Calculated properties

When LaIn$_2$O$_4$I (P4/mmm) is calculated with DFT-LDA, the computed band gap is 0.0 eV.